r2SCAN meta-GGA gives a neutral copper vacancy (V(Cu)) in hexagonal Ba₄IrCuZn₂ (#187) (32-atom simulation cell, with respect to the elemental phases) a formation enthalpy of 0.52 eV.
SevenNet-0 (machine-learned potential) predicts that a neutral oxygen vacancy (V(O)) (next to 1 Ca and 3 In) in cubic CaIn₅O₈ (#216) (56-atom simulation cell, with respect to the elemental phases) has a formation enthalpy of 4.47 eV.
DFT (PBEsol) predicts that a neutral selenium vacancy (V(Se)) (next to 2 Ag and 1 Se) in orthorhombic CsAgSe₄ (#19) (24-atom simulation cell, with respect to the elemental phases) has a formation enthalpy of 0.66 eV.
DFT (PBEsol) predicts that a neutral W-on-Mo antisite in Ta3W2Mo3 (R-3m) (32-atom cell, from the pure elements) has a formation enthalpy of 0.14 eV.
r2SCAN meta-GGA predicts that a neutral iron vacancy (V(Fe)) in tetragonal La₂FeAlO₆ (#87) (40-atom simulation cell, with respect to the elemental phases) (remark: not the ground state; doubtful) has a formation enthalpy of 5.89 eV.
DFT-LDA gives a neutral zinc vacancy (V(Zn)) in trigonal SrZn₂F₆ (#162) (27-atom simulation cell, with respect to the elemental phases) (remark: doubtful: it includes the strain energy of another functional's geometry) a formation enthalpy of 8.39 eV.
r²SCAN+SOC gives a neutral gold-on-antimony antisite defect (Au(Sb)) in hexagonal Ti₄AuC₂Sb (#187) (32-atom simulation cell, with respect to the elemental phases) a formation enthalpy of -0.77 eV.
r2SCAN meta-GGA predicts that a neutral manganese-on-boron antisite defect (Mn(B)) in hexagonal manganese diboride (MnB₂) (#191) (Mn-rich limit, 24-atom supercell) (remark: doubtful: it includes the strain energy of another functional's geometry) has a formation enthalpy of 4.34 eV.
r2SCAN meta-GGA gives a neutral copper vacancy (V(Cu)) (11-fold site) in tetragonal CaCu₈As₄ (#87) (26-atom simulation cell, with respect to the elemental phases) a formation enthalpy of 0.40 eV.
PET-OMAD-S (machine-learned potential) predicts that a neutral molybdenum-on-tungsten antisite defect (Mo(W)) in tetragonal NbW₂Mo₅ (#139) (32-atom simulation cell, with respect to the elemental phases) has a formation enthalpy of 0.03 eV.
SevenNet-0 (machine-learned potential) predicts that a neutral copper vacancy (V(Cu)) in hexagonal Ni₂Cu₃Al₃ (#189) (24-atom simulation cell, with respect to the elemental phases) has a formation enthalpy of 0.83 eV.
rVV10 predicts that a neutral lanthanum-on-calcium antisite defect (La(Ca)) in rhombohedral Ca₂LaN₂ (#166) (35-atom simulation cell, with respect to the elemental phases) has a formation enthalpy of -0.55 eV.